Computed values

With DFT (r2SCAN), we obtain for Au3 Ni1 Ti4 (P4/mmm, no. 123) a formation enthalpy of -0.36 eV atom⁻¹.